rev-vdW-DF2 run on interstitially dissolved nitrogen just under the stepped (10-15) face of ruthenium, 1.0 N/nm², most stable site at a depth of 2.15–4.3 Å finished: height of N relative to the top atomic plane of the clean surface = -5.09 Å, r(N–nearest Ru) = 2.00 Å, atoms-in-molecules (AIM) charge of nitrogen = -1.03 e